Calculated properties

Cd3TeSSe (space group Cm) by PBE+D3 (remark: doubtful: it includes the strain energy of another functional's geometry) => mixing energy relative to Cd3S2Se and Cd3Te2Se in the Cm structure 9.756 meV per atom